DFT results

A P atom (in HP; bonded to H, and to 2 Ru of the surface) of reacted PH3 (split into HP (on Ru) and 2 × H (on Ru)) on RuAl(110) (clean surface) (adsorbate coverage of 1.00 per nm²) was studied in r2SCAN on r2SCAN+rVV10 geometries (remark: other products may be lower), where its Bader charge of P (ground state) equals 0.17 e, its Bader charge of P (with the core hole, counting its charge) equals -0.46 e and its adsorbate's gain of Bader electrons with the core hole (which overstates the charge transfer) equals 1.18.